| Formula | Symmetry | System | expt. | Method | Remark | Result |
|---|---|---|---|---|---|---|
| rhombohedral In₂Ga₂AsSb₃ | R3m | - | - | MACE-MPA-0 (machine-learned potential) | without LO-TO splitting | highest phonon wavenumber at q = 0 (without LO–TO splitting) 215 1/cm |
| cubic scandium diiodide | Fm3̄m | - | - | r²SCAN | - | density of states within about 0.2 eV of the Fermi energy 1.968 states/eV per atom; average v_F 1.318 10⁵ m/s |
| hexagonal ditantalum nitride | P6₃/mmc | on the lattice of Re2N | unstrained Ta2N (phase not stated): band gap 0 eV (metallic, no gap) | LDA (VWN) | - | calculated E_g 0.00 eV |
| Ni3Ru4 | I4/mmm | - | - | vdW-DF-C09 | doubtful: it includes the strain energy of another functional's geometry | formation energy 0.13 eV per atom |
| cubic Pb₂SrIrO₆ | Fm3̄m | at 3 GPa | - | PBEsol | - | V/N 14.5 Å^3/atom |
| rhombohedral Co₃NiSn₄ | R3 | - | - | rSCAN | doubtful: it includes the strain energy of another functional's geometry | formation energy 0.16 eV per atom |
| trigonal AlBAs₂ | P3̄m1 | - | - | PBE+D4 | - | V/N 17.4 Å^3/atom |
| β-bismuth trifluoride | - | +1% biaxial strain in the (001) plane | - | PET-OMAD-S+D3(BJ) (machine-learned potential) | - | E_strain 1.215 meV/atom; average in-plane stress (σ_xx + σ_yy)/2 (tensile > 0) 1.491 GPa |
| tetragonal Ca₂TiNbO₆ | P4/mmm | - | - | SevenNet-l3i5 (machine-learned potential) | without LO-TO splitting | highest phonon wavenumber at q = 0 (without LO–TO splitting) 638 1/cm |
| monoclinic Bi₄PO₄I | C2/m | - | - | mBJ | - | electron effective mass m* 0.23 m_e |
| soda niter (sodium nitrate) | - | -3% biaxial strain in the (0001) plane, other dimensions held | - | PET-MAD-S 1.6 (machine-learned potential) | - | E_strain 7.354 meV/atom; average in-plane stress (σ_xx + σ_yy)/2 (tensile > 0) -3.447 GPa |
| HfNbSn2S8 | Cm | -0.5% biaxial strain in the (100) plane | - | PBE+D3(BJ) | - | V/N 21.6 Å^3/atom |
| ordered InTe₀.₂₅S₀.₇₅ | - | 2D slab, +3% biaxial strain in its plane | - | PBE | - | calculated E_g 1.64 eV |
| tetragonal V₂FeAu | P4/mmm | at 12 GPa | - | PBEsol | - | V/N 12.7 Å^3/atom |
| tetragonal VNbO₄ | I4̄m2 | +1% biaxial strain in the (001) plane, other dimensions held | - | PBE | - | density of states within about 0.2 eV of the Fermi energy 0.584 states/eV per atom; spin polarization near the Fermi level 90.49 %; largest local magnetic moment (spin contribution) 1.664 μB |
| MoSSe | P-3m1 | -1.5% biaxial strain in the (0001) plane | - | GLLB-SC | - | calculated minimum vertical band gap 2.021 eV |